Computed values

At the vdW-DF3-opt2 level, Pt3Ti3Ta2 [Cmmm] (remark: doubtful: it includes the strain energy of another functional's geometry) shows a ΔH_mix relative to Ta5Pt3 (Cmmm) and Ti5Pt3 (Cmmm) of 2.632 meV per atom. At the vdW-DF3-opt2 level, Pt3Ti4Ta [Cmmm] (remark: doubtful: it includes the strain energy of another functional's geometry) shows a ΔH_mix relative to Ta5Pt3 (Cmmm) and Ti5Pt3 (Cmmm) of 1.220 meV per atom.